First-principles data

NaMg2InSe4 (space group I-42m, no. 121) by r²SCAN+D3(BJ) → calculated smallest direct gap 2.641 eV